Calculated properties

BiSc3O6 (space group R-3, rhombohedral), R3 order with 12% unlike pairs by DFT-PBEsol -> m_e* 1.44 m₀
PF4Br (space group P4/nmm, tetragonal) by DFT-PBE -> m_e* 0.58 m₀
PbZrBa2O6 (space group P4/mmm, tetragonal) by DFT-r2SCAN -> m_e* 0.22 m₀
ZnCd3S3Se (space group R3m, rhombohedral) by PBEsol+D3 -> m_e* 0.12 m₀
GaAlN2 (space group Cm), +1% uniaxial strain along [010], other dimensions held by DFT (LDA) -> m_e* 0.25 m₀
Pb4SSeTe2 (space group C2/m, monoclinic), +0.75% uniaxial strain along [100] by DFT (LDA) (remark: doubtful: the gap is so narrow that the bands may be inverted) -> m_e* 0.11 m₀
AlGaO3, two-dimensional (2D) nanosheet by PBEsol+SOC -> m_e* 0.40 m₀
Ta2CdBa3O9 (space group P-3m1, trigonal), -0.75% biaxial strain in the (0001) plane by DFT-PBE -> m_e* 0.93 m₀